Computed values

Ta2C (space group P63mc), (10-10) surface
functional: GGA-PBEsol
surface formation energy: 3.07 J/m2

(100)-oriented Ga2Cd3Te2O12 surface (space group I4_1/acd)
functional: r2SCAN meta-GGA
surface formation energy: 0.90 J/m2

(0001)-oriented Ba3Si2Te6 surface (space group R-3c)
functional: r2SCAN meta-GGA
surface formation energy: 0.29 J/m2

(401)-oriented Ga6AuAg2Li3O12 surface (space group C2/m)
functional: r2SCAN meta-GGA
remark: may be polar
surface formation energy: 1.06 J/m2

(11-20)-oriented Zn7Hg8GdPSe8S7 surface (space group R3m)
functional: r2SCAN+rVV10
surface formation energy: 0.44 J/m2

Pd3B (space group P21/c), (11-1) surface
functional: r2SCAN meta-GGA
surface formation energy: 1.53 J/m2

dicalcium diarsenate (Ca2As2O7) (space group P2_1), (10-1) surface
functional: r2SCAN meta-GGA
surface formation energy: 0.72 J/m2

YScS3 (space group Fddd), (013) surface
functional: r2SCAN meta-GGA
surface formation energy: 0.56 J/m2

(001)-oriented Fe8LaCa3As8 surface (space group P4/mmm)
functional: r2SCAN meta-GGA
surface formation energy: 0.60 J/m2

(103)-oriented YPbO surface (space group P4/nmm)
functional: r2SCAN meta-GGA
surface formation energy: 0.88 J/m2

LaZr2N4 (space group Pnma), (001) surface
functional: r2SCAN meta-GGA
surface formation energy: 1.05 J/m2

(110)-oriented Nb4Sc4Ba7CsO24 surface (space group P-43m)
functional: r2SCAN meta-GGA
surface formation energy: 1.30 J/m2

(031)-oriented PtRbCs5Te2 surface (space group Amm2)
functional: r2SCAN+rVV10
remark: may be polar
surface formation energy: 0.34 J/m2

(0001)-oriented Sn2InCuPt2Hf3 surface (space group P3m1)
functional: r2SCAN meta-GGA
surface formation energy: 1.54 J/m2

Ta6Co16Si7 (space group Fm-3m), (110) surface
functional: r2SCAN meta-GGA
surface formation energy: 2.64 J/m2

(0001)-oriented Sn2PbTe4 surface (space group R-3m)
functional: r2SCAN+rVV10
surface formation energy: 0.19 J/m2

ErOF (space group P21/c), (11-1) surface
functional: r2SCAN meta-GGA
surface formation energy: 0.94 J/m2

(11-21)-oriented AlMnLa3S7 surface (space group P6_3)
functional: r2SCAN meta-GGA
remark: may be polar
surface formation energy: 0.77 J/m2

Tl2CN2 (space group I4/mmm), (001) surface
functional: r2SCAN+rVV10
remark: perhaps lowered by a distortion
surface formation energy: 0.63 J/m2

MoN (space group Pm-3m), (100) surface
functional: r2SCAN meta-GGA
surface formation energy: 1.79 J/m2

Ba4V2O8Te (space group R-3m), (0001) surface
functional: r2SCAN meta-GGA
surface formation energy: 0.21 J/m2

(0001)-oriented Mo3N3H surface (space group P-3m1), another cut
functional: r2SCAN meta-GGA
surface formation energy: 0.76 J/m2

Ca2AuSb (space group Fm-3m), (111) surface
functional: r2SCAN meta-GGA
remark: may be polar
surface formation energy: 0.68 J/m2

(010)-oriented Ge2NbOF7 surface (space group Pc)
functional: r2SCAN+rVV10
surface formation energy: 0.38 J/m2